Simulation summary

Within DFT-PBEsol, SrGa4Se7 (C2/c) is found to have a formation energy from the elements of -0.8 eV/atom.